Computed values

Formula  System  Functional  Remark  Result
SiF₄ on Ge(100)-(2×1) with each dimer atom capped by a single H  0.78 intact molecules per nm²  r2SCAN+rVV10  -  deformation energy of the surface 0.00 eV; deformation energy of the adsorbate 0.00 eV; interaction energy of the deformed adsorbate and surface -0.26 eV; nonlocal dispersion term of the adsorption energy -0.18 eV; zero-point energy change on adsorption 0.01 eV; highest harmonic wavenumber of the adsorbate 1021 cm-1
a regular Si-Si bond with added O near the interface of SiO2 on Si(001) (model 3)  1.6 Å into the Si from interface 1  DFT-HSE06  one site in one model; the defect moves or rebonds away from this site; not checked against measurements  binding energy (positive if bound) relative to a free O atom (charge +2 before and after) 7.23 eV
the gas-phase reaction MoBr4 → MoBr3 + Br  -  a collision-limit estimate on ωB97M-V//PBE0-D3(BJ) with Lindemann falloff  not checked against measurements  log10 of an upper bound on the rate constant in s⁻¹ (300 °C, in 100 Pa of N2) -7.7
Ta at the Σ3 (111)[11̄0] STGB in bcc Mo  solute in place of Mo, solute density per area 5.82 nm⁻²  PBEsol + Landauer transport  the same calculation in r2SCAN missed its lab check on pure metals' clean boundaries; the solute hardly binds there; the solute's site lies off the boundary plane; the functionals differ widely on the added resistance; may not be converged  specific resistance added to the clean boundary's 0.035 fΩ m²; specific resistance 0.808 fΩ m²; mean electron reflection probability 50.2 %; Landauer conductance per area 0.6219 ×10¹⁵ S/m²